{"formula": "trigonal TiCuB", "sg": "P3̄m1, no. 164", "xc": "MACE-MPA-0 (machine-learned potential)", "softest optical mode frequency at q = 0 (negative if unstable) [cm^-1]": 83.17}
{"formula": "orthorhombic Ru₃CuZn₄", "sg": "Cmcm, no. 63", "xc": "PET-OMat-S (machine-learned potential)", "softest optical mode frequency at q = 0 (negative if unstable) [cm^-1]": -33.92}
{"formula": "rhombohedral LiIrGe₂O₆", "sg": "R3, no. 146", "xc": "MACE-MPA-0 (machine-learned potential)", "softest optical mode frequency at q = 0 (negative if unstable) [cm^-1]": 151.6}
{"formula": "hexagonal CsSrSb", "sg": "P6₃/mmc, no. 194", "xc": "DFT (LDA)", "softest optical mode frequency at q = 0 (negative if unstable) [cm^-1]": 48.49}